First-principles data

| crystal | symmetry | case | theory | remark | average electron effective mass [m0] |
|---|---|---|---|---|---|
| SnSi2Ge3 | Imm2 | - | DFT (PBE) | doubtful: the gap is so narrow that the bands may be inverted | 0.27 |
| Cd3SSeTe | Cm | - | AM05 | - | 0.07 |
| BaPbTiSnO6 | Imm2 | - | vdW-DF | doubtful | 1.43 |
| monoclinic PS$_3$Zn | C2/m, no. 12 | 2D form, 3 monolayers | BLYP+D3 | - | 0.25 |
| Na4BrF3 | Pm-3m | - | DFT (PBE) | - | 0.48 |
| tetragonal CGe$_2$O$_2$ | I$\bar{4}$m2, no. 119 | - | PBEsol+D3(BJ) | - | 0.28 |
| HfZrGe2O8 | I-4 | - | DFT (LDA) | - | 0.78 |
| monoclinic W2Mo2SeSTe6 | Pm | - | GLLB-SC | - | 0.56 |
| HfZrGe2Si2N8 | Pm | - | DFT (PBE) | - | 0.38 |
| monoclinic gallium(II) telluride | - | - | PBE+D3(BJ) | - | 0.13 |
| trigonal K$_3$NaO$_6$Te$_2$ | P$\bar{3}$, no. 147 | - | DFT (PBEsol) | - | 1.18 |
| orthorhombic Ag$_2$Cl$_5$Na$_3$ | Immm, no. 71 | - | DFT (PBEsol) | - | 0.35 |
| Cs3KSe6 | Cm | - | DFT (LDA) | - | 0.48 |
| Sc2Zn2InGaO8 | Cm | - | DFT (LDA) | - | 0.26 |
| rhombohedral Ge$_3$N$_8$Si$_3$ | R$\bar{3}$m, no. 166 | - | DFT (PBEsol) | - | 0.37 |
| orthorhombic AlGa$_2$NP$_2$ | Imm2, no. 44 | - | DFT (PBEsol) | - | 0.11 |
| Cd4P6ICl | C2 | - | DFT (PBE) | - | 0.32 |
| Sc2In2AlN5 | C2/m | - | DFT (PBEsol) | - | 0.51 |
| monoclinic Ge$_2$O$_8$SiSn | P2, no. 3 | - | LAK | - | 0.27 |
| ScF3 | Pm-3m | - | DFT (r2SCAN) | doubtful | 1.62 |
| Cu2GaBSe4 | I-4 | - | PBE+D3(BJ) | - | 0.10 |
| Al$_4$Ga$_2$S$_3$Se$_3$ | - | 2D form | DFT (r2SCAN) | doubtful | 0.54 |
| 3R-molybdenum(IV) sulfide | - | 2D form, 1L | DFT (LDA) | - | 0.44 |
| rhombohedral CdMg$_3$S$_3$Se | R3m, no. 160 | - | DFT (r2SCAN) | - | 0.25 |
| InAlS3 | Cm | - | DFT (PBE) | - | 0.19 |
| monoclinic SSb$_6$Se$_4$Te$_4$ | Cm, no. 8 | 2D form, 1L | r2SCAN+D3(BJ) | - | 0.14 |
| trigonal MoSeTe | P$\bar{3}$m1, no. 164 | 2D form, 3 monolayers | rev-vdW-DF2 | - | 0.60 |
| S$_5$SeSn$_2$Zr | - | 2D form | DFT (PBEsol) | - | 0.60 |
| trigonal CaMgTe$_2$ | P3m1, no. 156 | - | DFT (PBEsol) | - | 0.21 |
| HfZrSeS5 | Pm | - | DFT (LDA) | - | 0.29 |
| rhombohedral Al$_4$InP$_5$ | R3m, no. 160 | - | DFT (PBE) | - | 0.35 |
| Sn2Ge2Se3Te | Pm | - | DFT (LDA) | doubtful: the gap is so narrow that the bands may be inverted | 0.15 |